DFT results

- tetragonal Ir1 Pd1 Pt2 [P4/mmm]: DFT-r2SCAN density of states within about 0.2 eV of the Fermi energy 1.608 states/eV per atom, mean Fermi velocity ⟨vF⟩ 3.069 10⁵ m/s
- cubic As1 Ga4 N3 [P-43m]: DFT-HSE06 computed E_gap 0.00 eV